Simulation summary

At the r2SCAN+rVV10 level, phosphorene with a CaF<sub>2</sub> (111) overlayer (remark: this method missed its lab check) shows a static dielectric constant ε<sub>⊥</sub> of the film perpendicular to its plane of 6.91.